Computed values

* MnRuZnGa (space group F-43m), up-up-down-down antiferromagnetic order: DFT (PBEsol) calculated band gap Eg 0.00 eV